Simulation summary

crystal	symmetry	theory	average frequency ω$_{avg}$ of the polar lattice vibrations [cm-1]
monoclinic nickel(II) tungstate	P2/c, #13	derived from displacements and Berry phases for the dielectric response (r2SCAN+U)	304
Y3MnO7	C2221	derived from displacements and Berry phases for the dielectric response (r2SCAN)	225
Fe3Al2Si3O12	Ia-3d	derived from displacements and Berry phases for the dielectric response (r2SCAN+U)	160
monoclinic ZnNiSi$_{2}$O$_{6}$	C2/c, #15	derived from displacements and Berry phases for the dielectric response (r2SCAN+U)	263